N replacing O near the interface of an amorphous Al2O3 layer on amorphous InGaZn4O7, distance from interface 1 into the amorphous InGaZn4O7: 6.4 Å by r2SCAN (remark: one site in one model; a metastable level in HSE06; the glass itself may hold the carrier; the same calculation in HSE06 missed its lab check) => defect level (0/-1) above EV of a-InGaZn4O7 0.26 eV